DFT results

| crystal | case | theory | remark | thermochemical threshold at 0 K [eV] |
|---|---|---|---|---|
| HSCH<sub>2</sub>CH<sub>2</sub>SH(g) + e⁻ → CH<sub>2</sub>SH⁻(g) + CH<sub>2</sub>SH(g) | parent molecule: 1,2-ethanedithiol | CCSD(T)//ωB97X-D3(BJ) | not checked against measurements | 2.75 |
| gas-phase dissociative electron attachment e⁻ + InMe2(vinyl) → InMe(vinyl) + CH3⁻ | - | CCSD(T)//ωB97X-D3(BJ) | not checked against measurements | 2.69 |
| dissociative electron capture by Cu(N<sub>2</sub>) in the gas phase to form Cu⁻ and N<sub>2</sub> | - | CCSD(T)//ωB97X-D3(BJ) | not checked against measurements | -1.22 |
| polar dissociation of an isolated TeCl<sub>2</sub> molecule to TeCl⁺ and Cl⁻ by electron impact | - | PBE0-D3(BJ)//ωB97X-D3(BJ) | not checked against measurements | 7.87 |
| dissociative electron capture by gaseous MnBr(CO) to give Mn(CO) + Br⁻ | - | PBE0-D3(BJ)//ωB97X-D3(BJ) | not checked against measurements; a ligand is only loosely held, with no true bond | 0.65 |
| gas-phase dissociative electron attachment e⁻ + ZnH(tBu) → ZnH⁻ + tBu | - | CCSD(T)//ωB97X-D3(BJ) | not checked against measurements | 1.95 |
| gas-phase dissociative ionization e⁻ + Fe(iPr-amd) → Fe + iPr-amd⁺ (rearranged) + 2 e⁻ | iPr-amd: N,N'-diisopropylacetamidinato | r2SCAN-D4//ωB97X-D3(BJ) | not checked against measurements; a ground state's spin is unsure | 8.79 |
| gas-phase dissociative ionization e⁻ + Al(NEt2)2 → Al(NEt2)⁺ + NEt2 + 2 e⁻ | - | r2SCAN-D4//ωB97X-D3(BJ) | not checked against measurements | 9.36 |
| gas-phase dissociative ionization e⁻ + CoCp2 → CoCp⁺ + Cp + 2 e⁻ | - | PBE0-D3(BJ)//ωB97X-D3(BJ) | not checked against measurements; a ground state's spin is unsure | 10.16 |
| dissociative (e,2e) reaction of gas-phase MoHF<sub>5</sub> leading to neutral MoF<sub>5</sub> and the H⁺ ion | - | ωB97M-V//ωB97X-D3(BJ) | not checked against measurements | 14.51 |
| gas-phase electron-impact dissociative ionization e + C<sub>7</sub>F<sub>8</sub> → C<sub>6</sub>F<sub>5</sub>⁺ + CF<sub>3</sub> + 2e | parent molecule: octafluorotoluene | r2SCAN-D4//ωB97X-D3(BJ) | a ground state's spin is unsure | 13.64 |
| gas-phase dissociative electron attachment e⁻ + Si(nBu)Cl2 → Si(nBu)Cl⁻ + Cl | - | ωB97M-V//ωB97X-D3(BJ) | not checked against measurements | 2.50 |
| gas-phase dissociative ionization e⁻ + MoCpH(CO) → MoH(CO) + Cp⁺ + 2 e⁻ | - | r2SCAN-D4//ωB97X-D3(BJ) | not checked against measurements | 12.02 |
| F atom elimination upon electron attachment to isolated GaF<sub>3</sub>(C<sub>2</sub>H<sub>4</sub>) yielding GaF<sub>2</sub>(C<sub>2</sub>H<sub>4</sub>)⁻ as fragments held weakly together | - | r2SCAN-D4//ωB97X-D3(BJ) | not checked against measurements | 2.79 |
| dissociative attachment process e + CoOF<sub>2</sub> → O + CoF<sub>2</sub>⁻ in the gas phase | - | r2SCAN-D4//ωB97X-D3(BJ) | not checked against measurements | 0.92 |
| gas-phase dissociative ionization e⁻ + i-C3F7OCH3 → CF3CF(O)CF3 + CH3⁺ + 2 e⁻ | parent molecule: heptafluoroisopropyl methyl ether | r2SCAN-D4//ωB97X-D3(BJ) | - | 13.42 |